compound & symmetry & method & remark & bulk over shear modulus & longitudinal sound speed [km/s] & transverse sound speed [km/s] & mean sound speed [km/s] & Debye temperature [K] & minimum lattice thermal conductivity [W/(m K)] \\
\hline
BiAlLa$_6$ & P4/mmm & r2SCAN meta-GGA & metallic, and in good metals electrons carry most of the heat & 2.03 & 3.14 & 1.71 & 1.91 & 179 & 0.36 \\
La$_4$Sr$_2$Sb$_3$N$_2$ & I4/mmm & r²SCAN+rVV10 & metallic, and in good metals electrons carry most of the heat & 1.85 & 4.22 & 2.36 & 2.63 & 253 & 0.52 \\
Ni$_3$Co$_2$ & I4/mmm & r2SCAN meta-GGA & metallic, and in good metals electrons carry most of the heat & 2.34 & 6.17 & 3.22 & 3.60 & 488 & 1.5 \\
La3Cu2Si3 & Cmcm & r2SCAN meta-GGA & metallic, and in good metals electrons carry most of the heat & 1.96 & 4.65 & 2.56 & 2.86 & 301 & 0.68 \\
Na6WP4 & P63mc & r2SCAN meta-GGA & - & 1.90 & 4.35 & 2.42 & 2.69 & 280 & 0.62 \\
cobalt orthovanadate & Cmc2$_1$ & r²SCAN+U & - & 2.19 & 6.71 & 3.57 & 3.99 & 533 & 1.6 \\
BiLuO$_4$ & P2/c & r2SCAN meta-GGA & - & 4.61 & 4.41 & 1.81 & 2.05 & 262 & 0.82 \\
Pd$_{14}$MnSb & P4/mmm & r2SCAN meta-GGA & metallic, and in good metals electrons carry most of the heat & 3.89 & 4.55 & 1.99 & 2.25 & 270 & 0.77 \\
Cd3Te2S & P3m1 & r²SCAN+rVV10 & - & 3.35 & 3.44 & 1.59 & 1.79 & 170 & 0.37 \\
TiNdLiO$_4$ & P4/nmm & r2SCAN meta-GGA & - & 2.14 & 6.47 & 3.47 & 3.88 & 505 & 1.4 \\
ZnY$_4$PSe$_2$ & P2/m & r2SCAN meta-GGA & metallic, and in good metals electrons carry most of the heat & 1.99 & 4.85 & 2.66 & 2.97 & 306 & 0.68 \\
NdGaGe2O7 & P21/c & r2SCAN meta-GGA & - & 2.35 & 6.33 & 3.30 & 3.69 & 474 & 1.3 \\
CuLa$_2$N & Cmcm & r2SCAN meta-GGA & metallic, and in good metals electrons carry most of the heat & 2.48 & 4.06 & 2.08 & 2.33 & 250 & 0.59 \\
Cr$_8$InCu$_3$S$_{16}$ & R3m & r2SCAN meta-GGA & metallic, and in good metals electrons carry most of the heat & 2.38 & 5.97 & 3.10 & 3.47 & 397 & 1.0 \\
CuLa$_2$Ge$_2$ & C2/m & r2SCAN meta-GGA & metallic, and in good metals electrons carry most of the heat & 1.60 & 4.39 & 2.56 & 2.84 & 293 & 0.64 \\
GaTi$_5$ & P$\bar{6}$2m & r2SCAN meta-GGA & metallic, and in good metals electrons carry most of the heat & 1.82 & 6.42 & 3.61 & 4.02 & 468 & 1.2 \\